According to HSE, triclinic C8H16CdCl4N6 (space group #2) has a calculated band-gap energy of 4.9 eV. At the r2SCAN+U shifted to the HSE06 gap level, monoclinic Li2Mo(PO4)2 (space group #9) shows an index of refraction at 47° to the a-axis for a wavelength of 589 nm of 1.72, an index of refraction for b-polarized light (589 nm) of 1.84 and a n(589 nm) at 39° from c of 1.84. According to r²SCAN, Ca2PtAu3Al4 (space group P-4m2) has a resistivity–mean free path product along the worst axis of 31.2 ×10⁻¹⁶ Ω m². According to r2SCAN+U, orthoferrite EuFeO3 (space group #62) has a B/G of 2.20, a longitudinal acoustic velocity of 6.35 km s⁻¹, a speed of sound (transverse waves) of 3.37 km s⁻¹, a mean sound velocity vm of 3.77 km s⁻¹, a Debye temperature θD of 496 K and a minimum lattice thermal conductivity κ_min of 1.4 W/mK.